a bilayer of MoSiGeN4 (N-Si-N-Mo-N-Ge-N from the bottom) on MoSiGeN4 (N-Ge-N-Mo-N-Si-N from the bottom) midway between AbBcBbA BaAcAaB and AbBcBbA CbBaBbC stacking (stacking sequence read from the bottom up, capital letters denote anions) was studied in rev-vdW-DF2 (remark: not checked against measurements), where its energy relative to AbBcBbA BaAcAaB stacking equals 39.03 meV per unit cell and its perpendicular distance between facing atomic planes of neighbouring layers equals 3.089 Å.

Within HSE06-D3(BJ) on r²SCAN+rVV10 geometries, an antiparallel bilayer of WGe2N4 midway between AbBcBbA BaAcAaB and AbBcBbA CbBaBbC stacking (sites lettered from the bottom, anions in capitals) (remark: not checked against measurements; sensitive to the layer spacing, which this method didn't relax) is found to have an energy relative to AbBcBbA BaAcAaB stacking of 54.90 meV per unit cell.